With PBEsol+DMFT, we obtain for cubic perovskite BaMoO$_{3}$ in Pm$\bar{3}$m (uniaxial [001] strain of +0.5%) a maximum long-time d-shell magnetic moment in the paramagnetic phase of 0.586 μB, an instantaneous d-shell moment (maximum over sites) of 1.805 μB and a quasiparticle mass enhancement 1/Z of 1.600.